Within PBEsol+SOC, a film, in (001) orientation, of CeTeCl (about 8 Å thick, with O for the outermost Te) is found to have a work function Φ of 3.7 eV.
the (11-20) hexagonal Cu6InSn surface (space group P-6m2) (13.6 Å film) was studied in HSE06, where its computed bandgap energy equals 0.0 eV.
Within PBEsol, a neutral vacancy on the Y sublattice (VY) (17-fold site) in orthorhombic Y3Ru2Al9 (space group Immm) (42-atom cell, from the pure elements) is found to have an energy of formation of 4.3 eV.
the (11-20) rhombohedral SrPtAl2 surface (space group R-3m) (10.8 Å film) was studied in PBEsol, where its specific surface energy equals 1.2 J/m2.